DFT results

Task: estimate the r²SCAN+rVV10 with HSE06 band edges result for the In(101)–AlPO4(10−12) interface.
Answer: Schottky barrier height for electrons 2.72 eV

Q: What does r²SCAN with HSE06 band edges give for Gd5Si3 in contact with β-Ga2O3(-201) (remark: this method failed its lab check; 4f levels left out)?
A: The Schottky barrier height for electrons is -0.48 eV and the Schottky barrier height for holes is 4.66 eV.

Task: estimate the r²SCAN with HSE06 band edges result for Ti2In5 in contact with InGaAs2(001) (remark: this method failed its lab check).
Answer: Schottky barrier height for electrons -0.14 eV

Task: estimate the r²SCAN+rVV10 with HSE06 band edges result for TiAlN2(001) [rock salt (100)] on top of BiS2(10-1) (remark: this method failed a lab check: a barrier's change between two metals on one substrate).
Answer: Schottky barrier height for electrons 0.55 eV

Task: estimate the r²SCAN+rVV10 with HSE06 band edges result for the Os(0001)–LaScO3(010) interface.
Answer: Schottky barrier height for electrons 3.19 eV

Q: What does r²SCAN+rVV10 with HSE06 band edges give for P63mc MoN(10-11) on Pbca ZnAs(001) (remark: this method failed a lab check: a barrier's change between two metals on one substrate)?
A: The Schottky barrier height for electrons is 0.44 eV and the Schottky barrier height for holes is 0.47 eV.

Q: What does r²SCAN with HSE06 band edges give for ZrSi in contact with AlGaAs2(001) (remark: this method failed a lab check: a barrier's change between two contacts on one III–V crystal; this method failed a lab check: a barrier's change between two nitrides or other such compounds on Si or Ge)?
A: The Schottky barrier height for electrons is 0.77 eV and the Schottky barrier height for holes is 0.97 eV.

Task: estimate the r²SCAN+rVV10 with HSE06 band edges result for a Cu(100) contact to 1L BiOCl (remark: this method failed a lab check: a barrier's change between two contacts, against spectra).
Answer: Schottky barrier height for electrons -0.46 eV